{"compound": "ordered InP₀.₈Sb₀.₂", "space_group": "I4̄", "system": "on the lattice of In5As4Sb", "method": "r2SCAN", "computed smallest direct gap [eV]": 0.287}
{"compound": "CuBiS₂", "space_group": "R3̄m", "observed": "CuBiS2 (Pnma): band gap = 1.65 eV", "method": "HISS", "computed smallest direct gap [eV]": 2.765}
{"compound": "InY2AlN4", "space_group": "I-4", "method": "GW (G0W0@PBE)", "computed smallest direct gap [eV]": 2.665}
{"compound": "ordered AlAs₀.₅Sb₀.₅", "space_group": "P4̄m2", "system": "-2.4% biaxial strain in the (001) plane", "method": "HSE06", "computed smallest direct gap [eV]": 1.366, "energy relative to the unstrained cell [meV/atom]": 9.984, "mean in-plane stress, positive in tension [GPa]": -2.704}
{"compound": "K3GeSe3", "space_group": "C2/m", "method": "evGW@r2SCAN", "computed smallest direct gap [eV]": 4.149}
{"compound": "Na₂Li₂SSe", "space_group": "P4mm", "method": "PBEsol", "computed smallest direct gap [eV]": 2.679}
{"compound": "NaAgBr2", "space_group": "R-3m", "method": "PBEsol", "computed smallest direct gap [eV]": 2.108}
{"compound": "delafossite AgAlO₂", "space_group": "R3̄m", "system": "+1.5% shear strain between [0001] and [11-20]", "method": "HSE06", "computed smallest direct gap [eV]": 4.155}